First-principles data

At the rev-vdW-DF2 level, As2 Ir1 Ru1 Sc1 in No. 22 (remark: doubtful: it includes the strain energy of another functional's geometry) shows a mixing enthalpy with respect to I4/mmm ScRu<sub>2</sub>As<sub>2</sub> and I4/mmm ScIr<sub>2</sub>As<sub>2</sub> of -15.40 meV atom⁻¹.
According to GGA-PBEsol, a (100) film of Mn4GaAl (about 8 Å thick ({110} on the underlying tetragonal axes)) (remark: doubtful) has a lattice constant a of 3.892 Å, a b of 8.904 Å, an average nearest-neighbour interatomic distance of 2.340 Å and a distance between the outermost atomic planes of 6.450 Å.
At the r²SCAN level, a Re<sub>Nb</sub> center in trigonal lithium niobate (substitution level 1/8) (remark: doubtful) shows a largest atomic spin magnetic moment of 1.000 μB.
According to GGA-PBEsol, Ru3 Si2 V1 in No. 123 has an E<sub>form</sub> of -0.59 eV per atom.
According to GGA-PBEsol, CsRbLi2Mo2O8 in P3 has an average volume per atom of 18.5 Å³/atom.
According to DD-RSH-CAM, a Zn<sub>Cd</sub><sup>0</sup> center (site 1 of 2) in Cd2 Mg1 O6 Zn3 in No. 6 (24 atoms/cell) has a computed largest gap near E<sub>F</sub> of 3.050 eV and a computed gap between the highest occupied and lowest unoccupied levels of 3.050 eV.
At the TASK level, a 2D form of Mo2 S1 Se5 W1 in No. 8 (2-layer slab) (remark: doubtful) shows an electron affinity (EA) of 3.96 eV.
At the r2SCAN+D3(BJ) level, Bi1 Ga3 Sb2 Se6 Te3 in No. 157 shows an E<sub>form</sub> of -0.33 eV per atom.